First-principles data

formula	case	theory	remark	quadrupole coupling C_Q of ⁷¹Ga [MHz]
amorphous InGaZnO4 (cooled at 3 K/ps)	Ga atom (bonded to 4 O at 1.81 to 1.92 Å), defect-free, quenched sample 1	r2SCAN with semicore states	such values missed their lab check; a learned potential made the glass; the sign means little, as η is near 1	15.1